Computed values

According to HSE06 ΔSCF on r2SCAN geometries, the Al_B-B_N associate in h-BN (space group #194) (at the measured lattice, charge 0, atom: Al with 3 N at 1.80 to 2.08 Å and 1 B at 2.09 Å, part of the defect) (remark: such values missed their lab check, which had only other elements) has an Al 2p XPS chemical shift vs. Al on the B site (q = 0) of 0.47 eV.
According to HSE06 ΔSCF, an Al atom (bonded to 3 N at 1.81 Å; 2.4 Å from the defect's centre; 6.0 Å into the Al0.25Ga0.75N from the interface at the N face (000-1) of GaN) at an N vacancy (charge +3; 6.1 Å into the Al0.25Ga0.75N from the interface at the Ga face (0001) of GaN) in a stack of coherent epitaxial film of Al₀.₂₅Ga₀.₇₅N on the (0001) surface of GaN (remark: atoms' shifts narrowly missed their lab check; one small model of the interface; the alloy is an ordered stand-in; the frozen core made Al's shifts 12% off in test molecules) has a shift in the aluminum 2p core-electron binding energy from its mean inside the pristine Al₀.₂₅Ga₀.₇₅N of 1.82 eV.
At the PBEsol ΔSCF on HSE06 geometries level, an Al atom (bonded to 5 O at 1.85 to 1.91 Å; 2.4 Å from the defect's centre; 0.7 Å into the amorphous Al2O3 from the interface) at an O vacancy (charge +2; 0.4 Å into the amorphous Al2O3 from the interface) in a stack of all-amorphous Al₂O₃-on-In₃GaZn₂O₈ stack (remark: atoms' shifts narrowly missed their lab check; one small model of the interface; includes a wider rearrangement of the stack; the frozen core made Al's shifts 12% off in test molecules) shows an aluminum 2p binding energy minus its average over the interior of the amorphous Al₂O₃ lacking the defect of 0.82 eV, a ΔE_init(Al 2p) relative to the mean binding energy inside defect-free a-Al₂O₃ of 1.05 eV and a final-state contribution to the Al 2p core-level shift relative to the mean line inside defect-free amorphous Al₂O₃ of -0.23 eV.
At the HSE06 ΔSCF level, an Al atom (bonded to 5 O at 1.78 to 2.02 Å; 4.0 Å from the defect's centre; 0.1 Å into the amorphous InGa3Zn2O8 from the interface) at an O vacancy with added S (charge +6; 0.3 Å into the amorphous InGa3Zn2O8 from the interface) in a stack of all-amorphous Al₂O₃-on-InGa₃Zn₂O₈ stack (remark: atoms' shifts narrowly missed their lab check; one small model of the interface; includes a wider rearrangement of the stack; an unsure alignment; atoms move off their sites; the passivant doesn't stay bonded at the defect; the frozen core made Al's shifts 12% off in test molecules; includes this model's interface dipole) shows an aluminum 2p binding energy minus its average over the interior of the amorphous Al₂O₃ lacking the defect of 0.65 eV.
According to r2SCAN ΔSCF on HSE06 geometries, an Al atom (bonded to 4 O at 1.72 to 1.84 Å; bonded to the added O; 1.0 Å into the amorphous Al2O3 from the interface) at an As dangling bond (backed by one Al, one Ga and one In) with O in place of the As (charge 0; 0.7 Å into the In0.5Ga0.5As from the interface) in a stack of Al₂O₃/As-terminated In₀.₅Ga₀.₅As(001) (remark: atoms' shifts narrowly missed their lab check; one small model of the interface; the alloy is an ordered stand-in; the frozen core made Al's shifts 12% off in test molecules) has an aluminum 2p binding energy minus its average over the interior of the amorphous Al₂O₃ lacking the defect of -1.03 eV.
According to HSE06 ΔSCF, an Al atom (bonded to 4 O at 1.66 to 1.92 Å; 2.3 Å from the defect's centre; 4.2 Å into the amorphous Al2O3 from the interface at the N face (000-1) of GaN) at interstitial H (charge +1; 2.1 Å into the amorphous Al2O3 from the interface at the N face (000-1) of GaN) in a stack of Al2O3 on GaN(0001) (remark: atoms' shifts narrowly missed their lab check; one small model of the interface; the glass has partly ordered; includes a wider rearrangement of the stack; the frozen core made Al's shifts 12% off in test molecules) has an Al 2p CLS vs. the same atom with the defect absent of 0.50 eV.
At the HSE06 ΔSCF on r2SCAN geometries level, Re on Al's site in wurtzite AlN (space group P63mc) (charge +4, atom: Al with 4 N at 1.85 to 2.07 Å, 3.2 Å from the defect) (remark: such values missed their lab check, which had only other elements) shows an Al 2p core-level shift relative to the perfect crystal of 2.22 eV.
At the PBEsol ΔSCF on HSE06 geometries level, an Al atom (bonded to 4 O at 1.74 to 1.81 Å; 2.8 Å from the defect's centre; 1.7 Å into the amorphous Al2O3 from the interface) at an O vacancy (charge 0; 0.9 Å into the amorphous Al2O3 from the interface) in a stack of amorphous ZrO2 on amorphous Al2O3 (remark: atoms' shifts narrowly missed their lab check; one small model of the interface; includes a wider rearrangement of the stack; the frozen core made Al's shifts 12% off in test molecules) shows an aluminum 2p binding energy minus its average over the interior of the amorphous Al₂O₃ lacking the defect of 0.11 eV, a ΔE_init(Al 2p) relative to the mean binding energy inside defect-free a-Al₂O₃ of 0.34 eV and a final-state contribution to the Al 2p core-level shift relative to the mean line inside defect-free amorphous Al₂O₃ of -0.23 eV.
At the HSE06 ΔSCF level, an Al atom (bonded to 1 H at 1.73 Å and 4 N at 1.93 to 1.99 Å; bonded to the added H; 4.2 Å into the Al0.25Ga0.75N from the interface at the N face (000-1) of Al0.25Ga0.75N) at interstitial H (charge -1; 4.8 Å into the Al0.25Ga0.75N from the interface at the N face (000-1) of Al0.25Ga0.75N) in a stack of Al2O3 on Al0.25Ga0.75N(0001) (remark: atoms' shifts narrowly missed their lab check; one small model of the interface; the glass has partly ordered; the frozen core made Al's shifts 12% off in test molecules) shows an Al 2p CLS vs. the same atom with the defect absent of -0.66 eV.
At the r2SCAN ΔSCF on HSE06 geometries level, an Al atom (bonded to 3 N at 1.87 to 1.88 Å and 1 Se at 2.38 Å; bonded to the added Se; 1.0 Å into the Al0.25Ga0.75N from the interface at the metal face (0001) of Al0.25Ga0.75N) at an N dangling bond (backed by two Si and one Al) with Se in place of the N (charge +1; spin moment 1 μB; 1.4 Å into the amorphous Si3N4 from the interface at the metal face (0001) of Al0.25Ga0.75N) in a stack of polar-oriented Al₀.₂₅Ga₀.₇₅N with Si₃N₄ overlayers (remark: atoms' shifts narrowly missed their lab check; one small model of the interface; the mean of any spin-split line; its carriers may lie in a trap of the stack's own; the frozen core made Al's shifts 12% off in test molecules) shows an Al 2p CLS vs. the same atom with the defect absent of -0.02 eV.
According to PBEsol ΔSCF on HSE06 geometries, an Al atom (bonded to 4 O at 1.73 to 1.85 Å; 2.3 Å from the defect's centre; 3.6 Å into the amorphous Al2O3 from the interface) at an O vacancy (charge 0; 5.2 Å into the amorphous Al2O3 from the interface) in a stack of all-amorphous Al₂O₃-on-SiO₂ stack (remark: atoms' shifts narrowly missed their lab check; one small model of the interface; the frozen core made Al's shifts 12% off in test molecules) has an Al 2p CLS vs. the same atom with the defect absent of -0.40 eV, an initial-state contribution to the Al 2p core-level shift relative to the same atom without the defect of 0.04 eV and a final-state component of the Al 2p CLS vs. the same atom in the defect-free cell of -0.44 eV.
According to r2SCAN ΔSCF, Al on Ga's site next to Cd on Ga's site in wurtzite GaN (space group P63mc) (charge -1, atom: Al with 4 N at 1.84 to 1.91 Å, part of the defect) (remark: such values missed their lab check, which had only other elements) has an Al 2p XPS chemical shift vs. Al on the Ga site (q = 0) of -0.57 eV, an Al 2p initial-state CLS vs. Al_Ga (q = 0) of -0.56 eV and a final-state screening term in ΔE_B(Al 2p) relative to Al_Ga(q = 0) of -0.01 eV.
According to r2SCAN ΔSCF on HSE06+D3(BJ) geometries, an Al atom (bonded to 4 O at 1.71 to 1.86 Å; 1.7 Å from the defect's centre; 1.9 Å into the amorphous Al2O3 from the interface) at an O dangling bond (backed by two Al) (charge -1; 1.6 Å into the amorphous Al2O3 from the interface) in a stack of amorphous Al₂O₃/monolayer MoS₂ stack (remark: atoms' shifts narrowly missed their lab check; one small model of the interface; the frozen core made Al's shifts 12% off in test molecules) has an aluminum 2p binding energy minus its average over the interior of the amorphous Al₂O₃ lacking the defect of -1.64 eV.
At the HSE06 ΔSCF on r2SCAN geometries level, Feᵢ in alpha-Al₂O₃ (charge +2, atom: Al with 6 O at 1.83 to 1.98 Å and 1 Fe at 2.22 Å, 2.2 Å from the defect) (remark: such values missed their lab check, which had only other elements; the ground state's spin is unsure) shows an Al 2p core-level shift relative to the perfect crystal of 0.89 eV.
At the HSE06 ΔSCF on r2SCAN geometries level, Al on C's site next to Al on C's site in C (space group Fd-3m) (charge 0, atom: Al with 9 C at 1.77 to 2.15 Å and 1 Al at 2.21 Å, part of the defect) (remark: such values missed their lab check, which had only other elements; one k-point can split like atoms by about 0.3 eV) shows an Al 2p XPS chemical shift vs. Al on the C site (q = -1) of 4.38 eV.
According to r2SCAN ΔSCF, an Al atom (bonded to 4 O at 1.75 to 1.88 Å and 1 H at 1.80 Å; bonded to the added H; 2.8 Å into the amorphous Al2O3 from the electrode's outer plane) at H on O's site (1.5 Å into the amorphous Al2O3 from the electrode's outer plane) in a stack of W(110)/a-Al₂O₃/W(110) stack with 6.2 extra O atoms per nm² (remark: atoms' shifts narrowly missed their lab check; one small model of the interface; the stack has a lower, rebuilt form; includes a wider rearrangement of the stack; atoms move off their sites; the shift's zero is unsure by a few tenths of an eV; the frozen core made Al's shifts 12% off in test molecules) has an Al 2p XPS peak shift toward higher binding energy relative to the mean line of defect-free a-Al₂O₃ at 3–5.5 Å from the metal of -0.75 eV.
At the r2SCAN ΔSCF on HSE06 geometries level, an Al atom (bonded to 3 O at 1.78 to 1.83 Å and 1 Al at 2.66 Å; 1.5 Å from the defect's centre; 4.7 Å into the amorphous Al2O3 from the interface) at an O vacancy (charge 0; 5.1 Å into the amorphous Al2O3 from the interface) in a stack of amorphous HfO2 on amorphous Al2O3 (remark: atoms' shifts narrowly missed their lab check; one small model of the interface; the frozen core made Al's shifts 12% off in test molecules) shows an aluminum 2p binding energy minus its average over the interior of the amorphous Al₂O₃ lacking the defect of -1.15 eV.
At the PBEsol ΔSCF on r2SCAN geometries level, the Al_Y-Hᵢ associate in C-type Y₂O₃ (charge +1, on the Y site with 6 O at 2.25 to 2.33 Å, atom: Al with 4 O at 1.82 to 1.84 Å, part of the defect) (remark: such values missed their lab check, which had only other elements) shows an Al 2p XPS chemical shift vs. Al on the Y site (q = 0) of 0.29 eV.
At the r2SCAN ΔSCF on HSE06 geometries level, an Al atom (bonded to 6 O at 1.86 to 2.06 Å; bonded to the added O; 2.4 Å into the amorphous Al2O3 from the interface) at interstitial O (charge -2; 3.4 Å into the amorphous Al2O3 from the interface) in a stack of amorphous Al₂O₃ with an orthorhombic Hf₀.₅Zr₀.₅O₂(100) overlayer (remark: atoms' shifts narrowly missed their lab check; one small model of the interface; the alloy is an ordered stand-in; includes a wider rearrangement of the stack; a lower structure may be missing; the frozen core made Al's shifts 12% off in test molecules) shows an Al 2p CLS vs. the same atom with the defect absent of -0.73 eV.
According to PBEsol ΔSCF on r2SCAN geometries, the Al_Ge-Si_Ge associate in tetragonal GeO₂ (charge -1, atom: Al with 6 O at 1.89 to 1.91 Å, part of the defect) (remark: such values missed their lab check, which had only other elements) has an Al 2p XPS chemical shift vs. Al on the Ge site (q = -1) of 0.09 eV.
At the PBEsol ΔSCF on r2SCAN geometries level, the N_O-v_O associate in rhombohedral LaAlO₃ (charge +1, atom: Al with 4 O at 1.79 to 1.91 Å and 1 N at 1.86 Å, 1.9 Å from the defect) (remark: such values missed their lab check, which had only other elements) shows an Al 2p core-level shift relative to the perfect crystal of -0.35 eV.
According to r2SCAN ΔSCF on HSE06 geometries, an Al atom (bonded to 4 O at 1.80 to 1.87 Å; 1.9 Å from the defect's centre; 2.6 Å into the amorphous Al2O3 from the interface) at an O vacancy (charge 0; 1.0 Å into the amorphous Al2O3 from the interface) in a stack of a-Al₂O₃/(2̄01) β-Ga₂O₃ heterostructure (remark: atoms' shifts narrowly missed their lab check; one small model of the interface; the glass has partly ordered; the frozen core made Al's shifts 12% off in test molecules) has an Al 2p CLS vs. the same atom with the defect absent of -0.16 eV.
According to r2SCAN ΔSCF, Sc_Al in AlAs (charge 0, atom: Al with 4 As at 2.45 to 2.46 Å, 4.1 Å from the defect) (remark: such values missed their lab check, which had only other elements; one k-point can split like atoms by about 0.3 eV) has an Al 2p core-level shift relative to the perfect crystal of 0.01 eV, an initial-state Al 2p binding-energy shift with respect to the pristine crystal of 0.02 eV and a core-hole screening component of the aluminum 2p XPS chemical shift vs. the defect-free crystal of -0.01 eV.
At the r2SCAN ΔSCF on HSE06 geometries level, an Al atom (bonded to 3 O at 1.78 to 1.79 Å and 2 F at 1.88 to 1.92 Å; bonded to the added F; 3.6 Å into the amorphous Al2O3 from the interface) at an O vacancy with added 2 F (charge 0; 2.3 Å into the amorphous Al2O3 from the interface) in a stack of all-amorphous Al₂O₃-on-InGaZnO₄ stack (remark: atoms' shifts narrowly missed their lab check; one small model of the interface; the frozen core made Al's shifts 12% off in test molecules) shows an Al 2p CLS vs. the same atom with the defect absent of 1.03 eV.